Simulation summary

Formula  Case  Theory  Remark  Thermodynamic threshold energy at 0 K [eV]
gas-phase dissociative electron attachment e⁻ + Hf(vinyl)(OMe)3 → Hf(vinyl)(OMe)2 + OCH3⁻  -  ωB97M-V//ωB97X-D3(BJ)  not checked against measurements  3.80
gas-phase ion-pair formation e⁻ + SiEt(NMe2)3 → Si(NMe2)3⁺ + C2H5⁻ + e⁻  -  ωB97M-V//ωB97X-D3(BJ)  not checked against measurements  8.86
gas-phase ion-pair formation e⁻ + Ti(OEt)4 → Ti(OEt)3⁺ + OEt⁻ + e⁻  -  B2GP-PLYP-D3(BJ)//ωB97X-D3(BJ)  not checked against measurements  8.82
gas-phase dissociative electron attachment e⁻ + InCl2(SMe) → InCl(SMe) + Cl⁻  -  ωB97M-V//ωB97X-D3(BJ)  not checked against measurements  0.22
the gas-phase dissociative electron attachment e⁻ + Ru(EtCp)2 → Ru(EtCp) + EtCp⁻  -  B2GP-PLYP-D3(BJ)//ωB97X-D3(BJ)  not checked against measurements  4.59
the gas-phase dissociative electron attachment e⁻ + Zr(OEt) → Zr + OEt⁻  -  B2GP-PLYP-D3(BJ)//ωB97X-D3(BJ)  not checked against measurements; spin-contaminated; an atom's spin-orbit lowering may be too small  3.23
the gas-phase dissociative electron attachment e⁻ + Si(CH2SiMe3)(OMe)3 → Si(CH2SiMe3)(OMe)2 + OCH3⁻  -  B2GP-PLYP-D3(BJ)//ωB97X-D3(BJ)  not checked against measurements  3.72
the gas-phase dissociative ionization e⁻ + CF3CH=CHF → CHFCHCF2 + F⁺ + 2 e⁻  parent molecule: (E)-1,3,3,3-tetrafluoropropene  ωB97M-V//ωB97X-D3(BJ)  -  22.40
the gas-phase dissociative ionization e⁻ + TeH(SMe) → Te(SMe)⁺ + H + 2 e⁻  -  r2SCAN-D4//ωB97X-D3(BJ)  not checked against measurements; a ground state's spin is unsure  10.55
the gas-phase dissociative electron attachment e⁻ + SnHI → SnI⁻ + H  -  r2SCAN-D4//ωB97X-D3(BJ)  not checked against measurements  0.83
CBr⁺ formation from gas-phase COBr (e⁻ + COBr → CBr⁺ + O + 2e⁻)  -  CCSD(T)//ωB97X-D3(BJ)  not checked against measurements  16.14
gas-phase ion-pair formation e⁻ + Ti(OtBu) → Ti⁺ + OtBu⁻ + e⁻  -  PBE0-D3(BJ)//ωB97X-D3(BJ)  not checked against measurements; a ground state's spin is unsure  8.81
gas-phase ion-pair formation e⁻ + Ga(C5Me5)Me → Ga(C5Me5)⁺ + CH3⁻ + e⁻  -  B2GP-PLYP-D3(BJ)//ωB97X-D3(BJ)  not checked against measurements; a structure keeps a stray imaginary mode  7.54
HfCl₂(NH₃)⁺ formation from gas-phase HfCl₃(NH₃) (e⁻ + HfCl₃(NH₃) → HfCl₂(NH₃)⁺ + Cl + 2e⁻)  -  CCSD(T)//ωB97X-D3(BJ)  not checked against measurements  11.13
the gas-phase ion-pair formation e⁻ + BCl3(NMe3) → BCl2(NMe3)⁺ + Cl⁻ + e⁻  -  ωB97M-V//ωB97X-D3(BJ)  not checked against measurements  6.51
gas-phase dissociative ionization e⁻ + SiH2(NEtMe) → SiH2⁺ + NEtMe + 2 e⁻  -  ωB97M-V//ωB97X-D3(BJ)  not checked against measurements  11.86
dissociative electron attachment to gas-phase MoH₃ yielding MoH₂⁻ + H  -  PBE0-D3(BJ)//ωB97X-D3(BJ)  not checked against measurements  1.34
CF₃⁻ formation through loss of neutral HCHO in DEA to gaseous OCH₂CF₃  parent molecule: 2,2,2-trifluoroethoxyl radical  PBE0-D3(BJ)//ωB97X-D3(BJ)  not checked against measurements  -0.57
gas-phase dissociative electron attachment e⁻ + WCp(CO) → WCp⁻ + CO  -  PBE0-D3(BJ)//ωB97X-D3(BJ)  not checked against measurements; a ground state's spin is unsure  1.89
gas-phase dissociative electron attachment e⁻ + ZnCl(OiPr) → Zn(OiPr) + Cl⁻  -  PBE0-D3(BJ)//ωB97X-D3(BJ)  not checked against measurements  0.90
electron ionization of gaseous SnF(OH)₂ with neutral loss of SnF(OH) to leave OH⁺ and 2 free electrons  -  CCSD(T)//ωB97X-D3(BJ)  not checked against measurements  14.58
gas-phase electron-impact dissociative ionization SO₂Cl₂ + e⁻ → O⁺ + SOCl₂ + 2e⁻  -  ωB97M-V//ωB97X-D3(BJ)  not checked against measurements  17.75
the gas-phase dissociative ionization e⁻ + Hhfac → CF3CCHC(O)CF3⁺ (rearranged) + OH + 2 e⁻  parent molecule: hexafluoroacetylacetone (enol)  r2SCAN-D4//ωB97X-D3(BJ)  -  13.41
gas-phase dissociative electron attachment e⁻ + Mo(EtCp)2H → Mo(EtCp)2 + H⁻  -  ωB97M-V//ωB97X-D3(BJ)  not checked against measurements  1.88
the gas-phase dissociative ionization e⁻ + Se(SiMe3)F → Se(SiMe3) + F⁺ + 2 e⁻  -  ωB97M-V//ωB97X-D3(BJ)  not checked against measurements  20.75
BO⁺ formation from gas-phase BOBr (e⁻ + BOBr → BO⁺ + Br + 2e⁻)  -  r2SCAN-D4//ωB97X-D3(BJ)  not checked against measurements  17.62
gas-phase dissociative ionization e⁻ + Ta(NtBu)(NMe2)2 → Ta(NtBu)(NMe2) + NMe2⁺ + 2 e⁻  -  B2GP-PLYP-D3(BJ)//ωB97X-D3(BJ)  not checked against measurements; a ground state's spin is unsure; the ion is taken intact, though it has a lower isomer  12.77
gas-phase electron-impact dissociative ionization ClOF + e⁻ → O⁺ + ClF + 2e⁻  -  r2SCAN-D4//ωB97X-D3(BJ)  not checked against measurements  15.73
gas-phase dissociative electron attachment e⁻ + InMe(SMe) → In(SMe) + CH3⁻  -  CCSD(T)//ωB97X-D3(BJ)  not checked against measurements  0.77
electron ionization of gaseous Te(CF₃)₂ with neutral loss of Te(CF₃) to leave CF₃⁺ and 2 free electrons  -  PBE0-D3(BJ)//ωB97X-D3(BJ)  not checked against measurements  11.16
gas-phase dissociative ionization e⁻ + MoMe(CO) → MoMe + CO⁺ + 2 e⁻  -  ωB97M-V//ωB97X-D3(BJ)  not checked against measurements  15.13
dissociative electron attachment to gas-phase MoO(NH₂) yielding Mo(NH₂)⁻ + O  -  r2SCAN-D4//ωB97X-D3(BJ)  not checked against measurements  6.23